Meep, on r2SCAN+U with the gap of HSE06 predicts that Ni3PdPt2O9 (space group P3c1, #158) has an extinction ratio of the wire grid at 248 nm of 40.5 dB and a WGP transmittance at 248 nm of 43 %. Meep, on r2SCAN+U with the gap of HSE06 predicts that tetragonal scheelite bismuth orthovanadate has an extinction ratio of the wire grid at 248 nm of 29.4 dB and a WGP transmittance at 248 nm of 43 %.